r2SCAN predicts that MgZrSb (space group P4/nmm) has an interstitial electron count per f.u. of 0.07.